Simulation summary

At the r2SCAN+rVV10 level, C4H16B10 (space group C2/c) shows a heat of formation of -0.2 eV per atom.
According to DFT (r2SCAN), CoRuGa2 (space group P4/mmm) has a heat of formation of -0.3 eV per atom.
According to r2SCAN+rVV10, Rb2U2Se5 (space group Cmce) has a heat of formation of -1.6 eV per atom.
At the r2SCAN+U level, La4FeGa3O12 (space group P-1) shows a heat of formation of -3.0 eV per atom.
According to DFT (r2SCAN), AgSbF6 (space group R-3) has a heat of formation of -2.2 eV per atom.
At the DFT (r2SCAN) level, EuAs2O6 (space group P-31m) shows a heat of formation of -1.9 eV per atom.
At the r2SCAN+rVV10 level, C3N (space group Cmmm) shows a heat of formation of 0.0 eV per atom.
According to r2SCAN+rVV10, anti-K2NiF4-type Ba4Bi2O has a heat of formation of -1.7 eV per atom.
At the r2SCAN+rVV10 level, CmBr2Cl6 (space group P-1) shows a heat of formation of -1.1 eV per atom.
At the r2SCAN+rVV10 level, Rb2MgSiS4 (space group Fddd) shows a heat of formation of -1.4 eV per atom.
According to DFT (r2SCAN), LiPmS2 (space group R-3m) has a heat of formation of -2.1 eV per atom.
According to r2SCAN+rVV10, Tl2SrNpBr8 (space group P2/m) has a heat of formation of -1.6 eV per atom.
According to r2SCAN+rVV10, C8H21O4PS (space group P-1) has a heat of formation of -0.4 eV per atom.
According to DFT (r2SCAN), Y2Zr2O5S2 (space group I4/mmm) has a heat of formation of -3.4 eV per atom.
At the DFT (r2SCAN) level, NbFeSi (space group P21/m) shows a heat of formation of -0.6 eV per atom.
According to DFT (r2SCAN), Zr8Rh3Cu (space group P4/mmm) has a heat of formation of -0.5 eV per atom.